Simulation summary

AlGaSb2 (P-4m2), Sb_Ga[0] defect (site 2 of 2), 48-site supercell, all Δμ = 0 relative to the elemental phases by HSE06 (remark: doubtful: it includes the strain energy of another functional's geometry) -> energy of formation 2.3 eV
Ga3In5As8 (Pm), Va_As[0] defect (site 5 of 8), 32-site supercell, all Δμ = 0 relative to the elemental phases by PBEsol -> energy of formation 2.4 eV
PdPtRuTa (Pmmm), Pd_Pt[0] defect, 32-site supercell, all Δμ = 0 relative to the elemental phases by r²SCAN -> energy of formation 0.6 eV
Ag2Au10Ca (P-1), Au_Ag[0] defect, 26-site supercell, all Δμ = 0 relative to the elemental phases by PET-MAD-S 1.6 (machine-learned potential) -> energy of formation 0.0 eV
Cd3Se2Te (I-4m2), neutral Te interstitial, 30-atom cell, from the pure elements by PET-OMat-S (machine-learned potential) -> energy of formation 1.6 eV
In2BiSbTe6, Va_Te[0] defect (site 1 of 6) in a sheet, 20-site supercell, all Δμ = 0 relative to the elemental phases by LDA (remark: doubtful: it includes the strain energy of another functional's geometry) -> energy of formation 1.3 eV
ZnSnSeTe, Sn_Zn[0] defect in a sheet, 36-site supercell, all Δμ = 0 relative to the elemental phases by r2SCAN+SOC (remark: doubtful: it includes the strain energy of another functional's geometry) -> energy of formation 1.1 eV
InAu2Bi (Pmmn), neutral Au-on-Bi antisite, 32-atom cell, from the pure elements by PBEsol -> energy of formation 0.6 eV
Al3PtTa2 (R-3m), Va_Pt[0] defect, 24-site supercell, all Δμ = 0 relative to the elemental phases by LDA (remark: doubtful: it includes the strain energy of another functional's geometry) -> energy of formation 3.4 eV
Mo2WTiSi8 (P4/mmm), Va_Ti[0] defect, 48-site supercell, all Δμ = 0 relative to the elemental phases by optB88-vdW (remark: doubtful: it includes the strain energy of another functional's geometry) -> energy of formation 3.6 eV
Cu3IrMg4 (P4/mmm), Cu_Ir[0] defect, 32-site supercell, all Δμ = 0 relative to the elemental phases by vdW-DF-cx (remark: doubtful: it includes the strain energy of another functional's geometry) -> energy of formation 0.5 eV
Cd5SSeTe3 (Cm), Se_i[0] defect, 30-site supercell, all Δμ = 0 relative to the elemental phases by PBEsol -> energy of formation 0.8 eV
Ni3Ge (P6_3/mmc), Ni_Ge[0] defect, 24-atom supercell, Ni-rich conditions by HSE06 (remark: doubtful: it includes the strain energy of another functional's geometry) -> energy of formation -0.8 eV
SnCd2Pb2Se5 (C2/m), H_i[0] defect, 30-site supercell, all Δμ = 0 relative to the elemental phases by LDA (remark: doubtful: it includes the strain energy of another functional's geometry) -> energy of formation 1.0 eV
AlIrTaLi (F-43m), Ta_Li[0] defect, 32-site supercell, all Δμ = 0 relative to the elemental phases by PBEsol -> energy of formation 2.2 eV
AlGaS3 (R32), Va_Al[0] defect, 70-site supercell, all Δμ = 0 relative to the elemental phases by r²SCAN -> energy of formation 6.6 eV
AlZn2Ba (R3m), Va_Zn[0] defect (site 1 of 2), 32-site supercell, all Δμ = 0 relative to the elemental phases by PET-MAD-S 1.6 (machine-learned potential) -> energy of formation 1.1 eV
SnSi5Ge6 (P2), Va_Si[0] defect (site 1 of 3), 24-site supercell, all Δμ = 0 relative to the elemental phases by PET-OMat-S (machine-learned potential) -> energy of formation 2.0 eV
Al4NiPt3Sr2 (P-4m2), Al_Sr[0] defect, 30-site supercell, all Δμ = 0 relative to the elemental phases by HSE06 (remark: doubtful: it includes the strain energy of another functional's geometry) -> energy of formation 2.1 eV
Ga5InSr5 (P-6m2), He_i[0] defect, 33-site supercell, all Δμ = 0 relative to the elemental phases by PBEsol -> energy of formation 1.2 eV
Sr5Ge2Sb (Fmmm), neutral Sb vacancy, 32-atom cell, from the pure elements by vdW-DF2 (remark: doubtful: it includes the strain energy of another functional's geometry) -> energy of formation 3.5 eV
Ti3HfO8 (C222), O_i[0] defect, 36-site supercell, all Δμ = 0 relative to the elemental phases by MACE-MPA-0+D3(BJ) (machine-learned potential) -> energy of formation 1.2 eV
ZrMgNa2Se4 (P2/m), Va_Se[0] defect (next to 2 Mg, 3 Na and 1 Zr), 32-site supercell, all Δμ = 0 relative to the elemental phases by HSE06 (remark: doubtful: it includes the strain energy of another functional's geometry) -> energy of formation 3.2 eV
InSc4Y2N7 (Imm2), Va_N[0] defect (site 4 of 7), 28-site supercell, all Δμ = 0 relative to the elemental phases by PET-OMat-S (machine-learned potential) -> energy of formation 3.6 eV
NbHf4C2N3 (Cm), Va_Hf[0] defect (site 2 of 4), 30-site supercell, all Δμ = 0 relative to the elemental phases by HSE06 (remark: doubtful: it includes the strain energy of another functional's geometry) -> energy of formation 3.9 eV
HPN2 (P2_12_12_1), Va_N[0] defect (2-fold site), 32-site supercell, all Δμ = 0 relative to the elemental phases by mBEEF (remark: doubtful: it includes the strain energy of another functional's geometry) -> energy of formation 3.5 eV
Hf4SSe5Te2 (P3m1), Se_Te[0] defect (site 1 of 2), 36-site supercell, all Δμ = 0 relative to the elemental phases by rev-vdW-DF2 -> energy of formation -0.8 eV
NiRhCaSi2 (I-4m2), Rh_Si[0] defect, 25-site supercell, all Δμ = 0 relative to the elemental phases by PBEsol -> energy of formation 1.6 eV
Sn2CsBr5 (Fmmm), Br_i[0] defect, 32-site supercell, all Δμ = 0 relative to the elemental phases by r²SCAN -> energy of formation 1.0 eV
CrMnYSi2 (I-4m2), Va_Cr[0] defect, 25-site supercell, all Δμ = 0 relative to the elemental phases by r²SCAN -> energy of formation 1.6 eV
SnPt4Ca2Si3 (P-4m2), Va_Si[0] defect (5-fold site), 30-site supercell, all Δμ = 0 relative to the elemental phases by BLYP (remark: doubtful: it includes the strain energy of another functional's geometry) -> energy of formation 1.3 eV
In2PAs (Cc), neutral P vacancy (site 2 of 2), 32-atom cell, from the pure elements by PBEsol -> energy of formation 2.4 eV